DFT results

Q: What does r2SCAN meta-GGA give for Zn3Cu8Y (space group P3m1, No. 156)?
A: The plasma frequency is 4.26 eV, the rms Fermi velocity is 5.02 ×10⁵ m/s, the resistivity times mean free path is 15.9 ×10⁻¹⁶ Ω m², the lowest plasma frequency is 3.41 eV, the highest plasma frequency is 4.62 eV and the resistivity times mean free path along best axis is 14.0 ×10⁻¹⁶ Ω m².